cubic Cd2RhMn (space group Fm-3m, cubic), pressure: 1.5 GPa by LDA (VWN) -> net magnetic moment μ 0.91 Bohr magnetons per atom
orthorhombic FeMgF4 (space group Cmmm, orthorhombic), -0.75% uniaxial deformation along [001] by GGA-PBE -> net magnetic moment μ 0.67 Bohr magnetons per atom
iron(II) bromide, freestanding sheet, in-plane strain: +2%, biaxial by GGA-PBE -> net magnetic moment μ 1.33 Bohr magnetons per atom
monoclinic TiNiNa2O4 (space group P2/m, monoclinic) by RPBE+U -> net magnetic moment μ 0.25 Bohr magnetons per atom
rhombohedral Mn3RuTe8 (space group R-3, rhombohedral) by r²SCAN -> net magnetic moment μ 0.73 Bohr magnetons per atom
monoclinic VMnS3 (space group C2, monoclinic), constrained to the MnPS3 lattice by rev-vdW-DF2 -> net magnetic moment μ 0.00 Bohr magnetons per atom
tetragonal Al2TiLaO6 (space group I-42m, tetragonal), constrained to the LaYAl2O6 lattice by LDA -> net magnetic moment μ 0.10 Bohr magnetons per atom
HfVSe2Te2, sheet by r2SCAN+rVV10 -> net magnetic moment μ 0.25 Bohr magnetons per atom